Calculated properties

## Li3Sb (space group Fm-3m), -2.4% biaxial strain in the (111) plane
MACE-MPA-0 (machine-learned potential) results
energy relative to the unstrained structure: 6.501 meV per atom
avg. in-plane stress (+ = tension): -2.575 GPa

## In₃Pb₂Se₂ (space group R-3m)
MACE-MPA-0 (machine-learned potential) results
remark: doubtful: it relaxed to a cell whose proportions differ from the given one's by over 8%; without LO-TO splitting
highest optical phonon frequency at Γ: 135 cm-1

## B2 YZn (space group Pm-3m)
PBE results
average DOS within approximately ±0.2 eV of the Fermi level: 1.124 states/eV per atom
⟨v_F⟩: 3.051 10⁵ m/s

## ScInAl2O6 (space group R3)
PBEsol results
remark: doubtful
m_h* (harmonic average over directions): 1.706 m_e

## Ba₂TiSnO₆ (space group Amm2)
PBE results
remark: doubtful
m_h* (harmonic average over directions): 1.191 m_e

## Ag (space group Fm-3m)
PBE results
incompressibility: 92 GPa
experiment: bulk modulus 100.7 GPa (300 K)

## MgZnSSe (space group R3m)
HSE06 results
calculated direct band gap: 2.014 eV

## Ba3VMnO8 (space group R3m)
PBEsol results
crystallographic density D_x: 5.311 g/cm^3
mean nearest-neighbor separation: 1.922 Å
cell length a: 5.722 Å
c lattice constant: 21.36 Å
d_avg (Ba site to first-shell neighbours): 2.829 Å

## ordered ZrSe₀.₅Te₁.₅ (space group P3m1)
PBE+D3(BJ) results
volume: 28.1 Å³ per atom

## CrVCN (space group P4/mmm), constrained to the CrTiCN lattice
PBEsol results
average DOS within approximately ±0.2 eV of the Fermi level: 0.887 states/eV per atom
⟨v_F⟩: 2.830 10⁵ m/s
spin polarization near the Fermi level: 24.21 %
largest atomic spin magnetic moment: 1.298 μ_B

## MoRuN₂ (space group Cmc2₁)
PBE results
average DOS within approximately ±0.4 eV of the Fermi level: 0.614 states/eV per atom

## Mg₁₀ZnPb (space group P-62m), -0.75% (0001) biaxial strain
SevenNet-0 (machine-learned potential) results
volume: 22.6 Å³ per atom

## bcc K
AM05 results
average DOS within approximately ±0.2 eV of the Fermi level: 0.747 states/eV per atom
⟨v_F⟩: 8.344 10⁵ m/s
unscreened plasma energy averaged over polarisation directions: 4.168 eV
orientation-averaged ρλ product: 22.26 10⁻¹⁶ Ω m²
experiment: plasma energy 3.94 eV (from optical plasma edge, core polarisation neglected)

## Ga₂AlPSb₂ (space group P3m1)
PET-OMat-S (machine-learned potential) results
remark: without LO-TO splitting
highest optical phonon frequency at Γ: 406 cm-1

## RuNiAl₂ (space group I4/mmm)
PW91 results
volume: 12.9 Å³ per atom

## InAl2GaS6 (space group Cm)
PBE results
d_avg (S site to first-shell neighbours): 2.313 Å